Computed values

Si: silicon with 3 B added and 4 Si removed, in charge state −1, structure a0a5e8 | r2SCAN meta-GGA | energy relative to the starting structure: -0.45 eV